When a neutral O vacancy in Li2ZnGeO4 [Pc] is calculated with r²SCAN, the change of the net moment by a vacancy is 0.00 μB. When a neutral Mg vacancy in ErMgAu [P-62m, #189] is calculated with r²SCAN (remark: 4f moments left out), the change of the net moment by a vacancy is 0.00 μB. When a neutral Ga vacancy in Y$_{6}$GaSe$_{5}$ [C2/m, #12] is calculated with r²SCAN+rVV10, the change of the net moment by a vacancy is 0.00 μB. When a neutral Co vacancy in Mn$_{14}$FeCo [P4/mmm, #123] is calculated with r²SCAN, the change of the net moment by a vacancy is -1.01 μB. When a neutral V vacancy in LuVO4 [Cmcm] is calculated with r²SCAN, the change of the net moment by a vacancy is 1 μB. We ran HSE06+D3 on a neutral S vacancy in SnS [Pnma, #62] and found that its change of the net moment by a vacancy is 0.00 μB. When a neutral N vacancy in Mg$_{2}$GaPN$_{4}$ [Pmn2$_{1}$, #31] is calculated with r²SCAN, the change of the net moment by a vacancy is 1 μB. When a neutral O vacancy in SrCoGe$_{2}$O$_{6}$ [C2/c, #15] is calculated with r²SCAN+U, the change of the net moment by a vacancy is 0.00 μB. When a neutral Sr vacancy in Sr$_{2}$Rh$_{2}$Sb [C2/c, #15] is calculated with r²SCAN, the change of the net moment by a vacancy is 0.00 μB. When a neutral Cu vacancy in CuCdAlS$_{3}$ [Cm, #8] is calculated with r²SCAN (remark: unsure), the change of the net moment by a vacancy is 0.00 μB. When a neutral O vacancy in Ba$_{3}$TaNbO$_{7}$ [I4mm, #107] is calculated with r²SCAN, the change of the net moment by a vacancy is 0.19 μB. We ran r²SCAN on a neutral Ga vacancy in Tm$_{2}$GaTe [Cmcm, #63] (remark: 4f moments left out) and found that its change of the net moment by a vacancy is 0.00 μB. When a neutral Y vacancy in Y$_{3}$GaS$_{2}$ [Cmcm, #63] is calculated with r²SCAN+rVV10, the change of the net moment by a vacancy is 0.00 μB. When a neutral I vacancy in AuI3 [P21/c] is calculated with r²SCAN+rVV10, the change of the net moment by a vacancy is 1 μB. When a neutral Ni vacancy in Fe$_{4}$Ni$_{5}$Zn [Pmmm, #47] is calculated with r²SCAN, the change of the net moment by a vacancy is -0.29 μB. We ran r²SCAN on a neutral O vacancy in Ba$_{3}$Sc$_{2}$O$_{5}$F$_{2}$ [I4/mmm, #139] and found that its change of the net moment by a vacancy is 0.00 μB. We ran r²SCAN+rVV10 on a neutral N vacancy in MgIn$_{2}$N$_{2}$ [R-3m, #166] and found that its change of the net moment by a vacancy is 0.00 μB. When the point defect Va_Ag⁰ in tetragonal Ag₂MgSiTe₄ [I4̄2m] is calculated with r²SCAN+rVV10, the change of the net moment by a vacancy is 0.00 μB. We ran r²SCAN on a neutral B vacancy in LiSr$_{4}$B$_{3}$N$_{6}$ [Im-3m, #229] and found that its change of the net moment by a vacancy is 1 μB. When a neutral Te vacancy in Tl2CdGeTe4 [I-42m] is calculated with r²SCAN+rVV10, the change of the net moment by a vacancy is 0.00 μB. When a neutral La vacancy in La$_{2}$Pt$_{3}$Si [Pmm2, #25] is calculated with r²SCAN, the change of the net moment by a vacancy is 0.00 μB. When a neutral O vacancy in CrTi$_{2}$O$_{5}$ [P-1, #2] is calculated with r²SCAN+U, the change of the net moment by a vacancy is 0.00 μB. When a neutral O vacancy in Li$_{2}$NiW$_{2}$O$_{8}$ [P-1, #2] is calculated with r²SCAN+U, the change of the net moment by a vacancy is 2 μB. When a neutral O vacancy in BaLaO [P4/nmm, #129] is calculated with r²SCAN, the change of the net moment by a vacancy is 0.00 μB.